Simulation summary

Q: What does rev-vdW-DF2 give for the loss of one H atom from adsorbed AlH2Cl to the Ir(111) surface, leaving AlHCl* and H*?
A: The Al-H bond length in the transition state (breaking bond) is 2.83 Å, the ν_imag of the transition state (magnitude, slab frozen) is 92 cm⁻¹, the transition-state net Bader charge of the adsorbate is 1.09 e and the change in forward activation energy on including zero-point energy is -0.07 eV.

Q: What does rev-vdW-DF2 give for the reaction AlH3Br* → AlH2Br* + H* on Al-terminated Al3Ta(110)?
A: The Al-H bond length in the transition state (breaking bond) is 3.12 Å, the ν_imag of the transition state (magnitude, slab frozen) is 304 cm⁻¹, the transition-state net Bader charge of the adsorbate is -1.63 e and the change in forward activation energy on including zero-point energy is -0.03 eV.

Task: estimate the rev-vdW-DF2 result for the reaction AlH3(N(CH3)3)* → AlH2(N(CH3)3)* + H* on Al/Ni-terminated NiAl(110) precovered with 4.3 CO per nm² (cell cross-section 0.94 nm^2).
Answer: Al-H bond length in the transition state (breaking bond) 2.34 Å, ν_imag of the transition state (magnitude, slab frozen) 249 cm⁻¹, transition-state net Bader charge of the adsorbate 0.25 e and change in forward activation energy on including zero-point energy -0.05 eV

Task: estimate the rev-vdW-DF2 result for AlH2(CH3)(ads) → AlH(CH3)(ads) + H(ads) on Al3Sc(111) with mixed Al/Sc termination.
Answer: Al-H bond length in the transition state (breaking bond) 2.14 Å, ν_imag of the transition state (magnitude, slab frozen) 63 cm⁻¹, transition-state net Bader charge of the adsorbate -0.98 e and change in forward activation energy on including zero-point energy -0.03 eV